First-principles data

aqueous conversion of [Zn(C6H5O)(H2O)5]⁺ (octahedral, singlet, ligand bound by 1 phenolic O) to [Zn(C6H5O)(H2O)3]⁺ (tetrahedral, singlet, ligand bound by 1 phenolic O), balanced by liquid water; ligand, in any protonation state: phenolate
functional: PBE0-D3(BJ)/SMD//B3LYP-D4 with no outer waters
remark: not checked against measurements
Gibbs energy change under standard-state conditions at 25 °C: 5.9 kJ/mol

the aqueous conversion of [Ru(C6H6O7)(H2O)4]⁺ (octahedral, doublet, ligand bound by 1 alcohol O and 1 carboxyl O, protonated at carboxyl O ×2) to [Ru(C6H6O7)(H2O)3]⁺ (octahedral, doublet, ligand bound by 1 alcohol OH and 2 carboxyl O, protonated at carboxyl O and coordinated alcohol O), balanced by liquid water; ligand, in any protonation state: citrate
functional: r2SCAN-D4/SMD//B3LYP-D4 with no outer waters
remark: not checked against measurements
Gibbs energy change under standard-state conditions at 25 °C: -0.7 kJ/mol

aqueous conversion of [Y(C2H3O2)(H2O)6]²⁺ (dodecahedral, singlet, ligand bound by 2 carboxyl O) to [Y(C2H3O2)(H2O)7]²⁺ (square antiprismatic, singlet, ligand bound by 1 carboxyl O), balanced by liquid water; ligand, in any protonation state: acetate
functional: r2SCAN-D4/SMD//B3LYP-D4 with no outer waters
remark: not checked against measurements
Gibbs energy change under standard-state conditions at 25 °C: 1.8 kJ/mol

aqueous conversion of C4H4O4 (singlet, protonated at carboxyl O ×2) to C4H4O4 (singlet, closed by a hydrogen bond from an acidic OH to another of its oxygens, protonated at carboxyl O ×2), ligand, in any protonation state: maleate
functional: LC-ωPBE-D3(BJ)/SMD//B3LYP-D4 with no outer waters
remark: not checked against measurements
Gibbs energy change under standard-state conditions at 25 °C: 2.5 kJ/mol

aqueous conversion of [Cu(C2H4NO2)(H2O)3]⁺ (square pyramidal, doublet, ligand bound by 1 O on N and 1 carbonyl O, protonated at amide N) to [Cu(C2H4NO2)(H2O)2]⁺ (square planar, doublet, ligand bound by 1 O on N and 1 carbonyl O, protonated at amide N), balanced by liquid water; ligand, in any protonation state: acetohydroxamate
functional: ωB97M-V/SMD//B3LYP-D4 with no outer waters
remark: not checked against measurements
Gibbs energy change under standard-state conditions at 25 °C: 8.0 kJ/mol

the aqueous conversion of [Co(CN)(H2O)5]⁺ (octahedral, quartet, ligand bound by 1 C) to [Co(CN)(H2O)4]⁺ (trigonal bipyramidal, quartet, ligand bound by 1 C), balanced by liquid water; ligand, in any protonation state: cyanide
functional: LC-ωPBE-D3(BJ)/SMD//B3LYP-D4 with no outer waters
remark: not checked against measurements
Gibbs energy change under standard-state conditions at 25 °C: 10.4 kJ/mol

aqueous conversion of [TiO(H2O)5]²⁺ (octahedral, singlet) to [Ti(OH)2(H2O)4]²⁺ (octahedral, singlet), balanced by liquid water
functional: ωB97M-V/SMD//B3LYP-D4 with 12 explicit outer waters and a learned potential's vibrations
remark: not checked against measurements; unsure by about 10 kJ/mol
Gibbs energy change under standard-state conditions at 25 °C: 2.0 kJ/mol

aqueous conversion of [ZrCl(OH)(H2O)6]²⁺ (dodecahedral, singlet) to [ZrCl(OH)(H2O)5]²⁺ (pentagonal bipyramidal, singlet), balanced by liquid water
functional: LC-ωPBE-D3(BJ)/SMD//B3LYP-D4 with no outer waters
remark: not checked against measurements
Gibbs energy change under standard-state conditions at 25 °C: -9.7 kJ/mol

octahedral-to-trigonal-bipyramidal coordination change from singlet [AlF(OH)(H₂O)₄]⁺ to singlet [AlF(OH)(H₂O)₃]⁺ in water, balanced by liquid water
functional: ωB97M-V/SMD//B3LYP-D4 with no outer waters
remark: not checked against measurements
Gibbs energy change under standard-state conditions at 25 °C: 11.3 kJ/mol

the aqueous conversion of [Y(C2O4)(H2O)7]⁺ (tricapped trigonal prismatic, singlet, ligand bound by 2 carboxyl O) to [Y(C2O4)(H2O)6]⁺ (square antiprismatic, singlet, ligand bound by 2 carboxyl O), balanced by liquid water; ligand, in any protonation state: oxalate
functional: ωB97M-V/SMD//B3LYP-D4 with no outer waters
remark: not checked against measurements
Gibbs energy change under standard-state conditions at 25 °C: -16.1 kJ/mol

aqueous conversion of [ZrF5(H2O)]⁻ (octahedral, singlet) to [ZrF5(H2O)2]⁻ (pentagonal bipyramidal, singlet), balanced by liquid water
functional: ωB97M-V/SMD//B3LYP-D4 with 12 explicit outer waters and a learned potential's vibrations
remark: not checked against measurements; unsure by about 10 kJ/mol
Gibbs energy change under standard-state conditions at 25 °C: 3.0 kJ/mol

aqueous conversion of [MoO2(C2H3O2)(OH)(H2O)2] (distorted octahedral, singlet, ligand bound by 1 carboxyl O) to [MoO2(C2H3O2)(OH)(H2O)] (octahedral, singlet, ligand bound by 2 carboxyl O), balanced by liquid water; ligand, in any protonation state: acetate
functional: ωB97M-V/SMD//B3LYP-D4 with no outer waters
remark: not checked against measurements
Gibbs energy change under standard-state conditions at 25 °C: -13.1 kJ/mol

aqueous conversion of [Cu(C4H5O6)(H2O)5]⁺ (octahedral, doublet, ligand bound by 1 carboxyl O, protonated at alcohol O ×2 and carboxyl O) to [Cu(C4H5O6)(H2O)3]⁺ (octahedral, doublet, ligand bound by 2 alcohol OH and 1 carboxyl O, protonated at carboxyl O and coordinated alcohol O ×2), balanced by liquid water; ligand, in any protonation state: L-tartrate
functional: ωB97M-V/SMD//B3LYP-D4 with no outer waters
remark: not checked against measurements
Gibbs energy change under standard-state conditions at 25 °C: 5.8 kJ/mol

aqueous conversion of [Fe(C2H2N3)(H2O)5]⁺ (octahedral, quintet, ligand bound by 1 ring N) to [Fe(C2H3N3)(OH)(H2O)3]⁺ (trigonal bipyramidal, quintet, ligand bound by 1 ring N, protonated at ring N), balanced by liquid water; ligand, in any protonation state: 1,2,4-triazole
functional: LC-ωPBE-D3(BJ)/SMD//B3LYP-D4 with no outer waters
remark: not checked against measurements
Gibbs energy change under standard-state conditions at 25 °C: 5.5 kJ/mol

aqueous conversion of [Ce(C6H5O2)(H2O)7]²⁺ (capped square antiprismatic, doublet, ligand bound by 1 phenolic O and 1 phenolic OH, protonated at coordinated phenolic O) to [Ce(C6H5O2)(H2O)6]²⁺ (square antiprismatic, doublet, ligand bound by 1 phenolic O and 1 phenolic OH, protonated at coordinated phenolic O), balanced by liquid water; ligand, in any protonation state: catecholate
functional: LC-ωPBE-D3(BJ)/SMD//B3LYP-D4 with no outer waters
remark: not checked against measurements
Gibbs energy change under standard-state conditions at 25 °C: -10.7 kJ/mol

aqueous conversion of [Al(C4H2O4)(H2O)4]⁺ (octahedral, singlet, ligand bound by 2 carboxyl O) to [Al(C4H3O4)(OH)(H2O)4]⁺ (octahedral, singlet, ligand bound by 1 carboxyl O, protonated at carboxyl O), balanced by liquid water; ligand, in any protonation state: maleate
functional: LC-ωPBE-D3(BJ)/SMD//B3LYP-D4 with no outer waters
remark: not checked against measurements
Gibbs energy change under standard-state conditions at 25 °C: 19.1 kJ/mol

the aqueous conversion of [Pb(HPO4)(H2O)3] (seesaw, singlet, ligand bound by 1 phosphoryl O, protonated at phosphoryl O) to [Pb(HPO4)(H2O)5] (pentagonal pyramidal, singlet, ligand bound by 1 phosphoryl O, protonated at phosphoryl O), balanced by liquid water; ligand, in any protonation state: phosphate
functional: ωB97M-V/SMD//B3LYP-D4 with 12 explicit outer waters and a learned potential's vibrations
remark: not checked against measurements; unsure by about 10 kJ/mol
Gibbs energy change under standard-state conditions at 25 °C: 0.0 kJ/mol

the aqueous conversion of [Cu(C4H13N3)(H2O)]⁺ (roughly tetrahedral, singlet, ligand bound by 3 amine N) to [Cu(C4H13N3)]⁺ (T-shaped, singlet, ligand bound by 3 amine N), balanced by liquid water; ligand, in any protonation state: diethylenetriamine
functional: LC-ωPBE-D3(BJ)/SMD//B3LYP-D4 with no outer waters
remark: not checked against measurements
Gibbs energy change under standard-state conditions at 25 °C: -9.4 kJ/mol

aqueous conversion of [Co(C4H13N3)(H2O)3]²⁺ (octahedral, quartet, ligand bound by 3 amine N) to [Co(C4H13N3)(H2O)3]²⁺ (octahedral, doublet, ligand bound by 3 amine N), ligand, in any protonation state: diethylenetriamine
functional: LC-ωPBE-D3(BJ)/SMD//B3LYP-D4 with no outer waters
remark: not checked against measurements
Gibbs energy change under standard-state conditions at 25 °C: 14.6 kJ/mol

the aqueous conversion of [Mn(HO2)2(H2O2)(OH)(H2O)2] (octahedral, quintet, ligand bound by 2 O and 1 OH, protonated at O ×3 and coordinated O) to [Mn(HO2)3(H2O)2] (square pyramidal, quintet, ligand bound by 3 O, protonated at O ×3), balanced by liquid water; ligand, in any protonation state: peroxide
functional: r2SCAN-D4/SMD//B3LYP-D4 with no outer waters
remark: not checked against measurements
Gibbs energy change under standard-state conditions at 25 °C: -11.5 kJ/mol

aqueous conversion of [Al(C4H3O6)(H2O)3] (octahedral, singlet, ligand bound by 1 alcohol O and 2 carboxyl O, protonated at alcohol O) to [Al(C4H4O6)(OH)(H2O)3] (octahedral, singlet, ligand bound by 1 alcohol O and 1 carboxyl O, protonated at alcohol O and carboxyl O), balanced by liquid water; ligand, in any protonation state: L-tartrate
functional: LC-ωPBE-D3(BJ)/SMD//B3LYP-D4 with no outer waters
remark: not checked against measurements
Gibbs energy change under standard-state conditions at 25 °C: 24.9 kJ/mol

the aqueous conversion of [Ga(C2H4NO2)(OH)(H2O)3]⁺ (octahedral, singlet, ligand bound by 1 amine N and 1 carboxyl O) to [Ga(C2H4NO2)(OH)(H2O)2]⁺ (trigonal bipyramidal, singlet, ligand bound by 1 amine N and 1 carboxyl O), balanced by liquid water; ligand, in any protonation state: glycinate
functional: PBE0-D3(BJ)/SMD//B3LYP-D4 with no outer waters
remark: not checked against measurements
Gibbs energy change under standard-state conditions at 25 °C: 11.6 kJ/mol

aqueous conversion of [Cu(C6H4O2)(H2O)2] (distorted tetrahedral, doublet, ligand bound by 2 phenolic O) to [Cu(C6H5O2)(OH)(H2O)] (square planar, doublet, ligand bound by 1 phenolic O and 1 phenolic OH, protonated at coordinated phenolic O), balanced by liquid water; ligand, in any protonation state: catecholate
functional: LC-ωPBE-D3(BJ)/SMD//B3LYP-D4 with no outer waters
remark: not checked against measurements; a ligand is largely a radical, so the oxidation state is only formal
Gibbs energy change under standard-state conditions at 25 °C: 16.0 kJ/mol

the aqueous conversion of [Zn(C4H4O6)(OH)(H2O)4]⁻ (octahedral, singlet, ligand bound by 1 carboxyl O, protonated at alcohol O ×2) to [Zn(C4H4O6)(OH)(H2O)3]⁻ (trigonal bipyramidal, singlet, ligand bound by 1 carboxyl O, protonated at alcohol O ×2), balanced by liquid water; ligand, in any protonation state: L-tartrate
functional: ωB97M-V/SMD//B3LYP-D4 with 12 explicit outer waters and a learned potential's vibrations
remark: not checked against measurements; unsure by about 10 kJ/mol
Gibbs energy change under standard-state conditions at 25 °C: 10.0 kJ/mol